Computed values

Compound, Space group, Theory, Atomic volume [Å^3/atom]
La2Zn3Ga4Sn, P-4m2, r2SCAN, 21
LaY2Au2, No. 127, r2SCAN, 26
Ba4AgI2Br, P2/m, r2SCAN+rVV10, 41
BiMn3O8, No. 212, r2SCAN+U, 13
La3MgZn, Cmcm, r2SCAN, 31
In2Ga4Al, No. 65, r2SCAN, 20
Ba2Ag3Sb5, No. 15, r2SCAN+rVV10, 29
CsTl2SbO4, No. 31, r2SCAN+rVV10, 24